Computed values

compound & case & theory & remark & activation enthalpy at 298 K (from separated reactants, singlet path) [kJ/mol] \\
\hline
gas-phase oxidative addition Ir(hfac)(CO) + CH$_{3}$CH$_{2}$I → Ir(C$_{2}$H$_{5}$)(hfac)I(CO), hfac = 1,1,1,5,5,5-hexafluoropentane-2,4-dionate & hfac: hexafluoroacetylacetonate & PW6B95-D3(BJ)//ωB97X-D3(BJ) & the same calculation in ωB97M-V missed its lab check on activation energies; backside and radical paths weren't searched & -74.1 \\
gas-phase formation of W(OOH)Cl$_{5}$ and HCl from WCl$_{6}$ and H$_{2}$O$_{2}$ by protonolysis & - & PW6B95-D3(BJ)//ωB97X-D3(BJ) (ωB97X-V for some structures) & the same calculation in ωB97M-V missed its lab check on activation energies & 79.9 \\
gas-phase conversion of SnCl$_{2}$ to Sn(SiHCl$_{2}$)Cl via silylation by SiH$_{2}$Cl$_{2}$ with release of HCl & - & PBE0-D3(BJ)//ωB97X-D3(BJ) & not checked against measurements; the saddle lies below the separated products & 112.8 \\